DFT (PBEsol) run on VZrCN (R-3m, #166) (remark: without LO-TO splitting) finished: top zone-centre optical mode = 647 cm-1
DFT (PBEsol) run on Pd-In compound PdIn2 (Fm-3m, #225) (remark: without LO-TO splitting) finished: top zone-centre optical mode = 154 cm-1
SevenNet-l3i5 (machine-learned potential) run on BaSr2FeO5 (Immm) (remark: without LO-TO splitting) finished: top zone-centre optical mode = 507 cm-1
DFT (PBEsol) run on Ca4Au2Ge (calcium gold germanide) (R-3m, #166) (remark: without LO-TO splitting) finished: top zone-centre optical mode = 203 cm-1
SevenNet-0+D3(BJ) (machine-learned potential) run on TiGeTe4 (Cmc21, #36) (remark: without LO-TO splitting) finished: top zone-centre optical mode = 190 cm-1
PET-OMat-S (machine-learned potential) run on Rh-Au compound RhAu4 (I4/m, #87) (remark: without LO-TO splitting) finished: top zone-centre optical mode = 148 cm-1
DFT (PBEsol) run on Hg2Zn2STe3 (Cm, #8) (remark: without LO-TO splitting) finished: top zone-centre optical mode = 270 cm-1
DFT (PBEsol) run on Sc-Pt-Sn compound Sc2Pt3Sn (P-3m1, #164) (remark: without LO-TO splitting) finished: top zone-centre optical mode = 251 cm-1
MACE-MPA-0 (machine-learned potential) run on Zr-Ru-Cu compound Zr5Ru4Cu (P4/mmm, #123) (remark: without LO-TO splitting) finished: top zone-centre optical mode = 236 cm-1
PET-OMAD-S+D3(BJ) (machine-learned potential) run on SrScAgSeTe2 (Cmcm) (remark: without LO-TO splitting) finished: top zone-centre optical mode = 229 cm-1
DFT (PBEsol) run on Ag2HgSiSe3Te (Cm) (remark: without LO-TO splitting) finished: top zone-centre optical mode = 391 cm-1
PET-OMat-S (machine-learned potential) run on Zr-Ni-Ga compound Zr4NiGa (P4/mcc, #124) (remark: without LO-TO splitting) finished: top zone-centre optical mode = 232 cm-1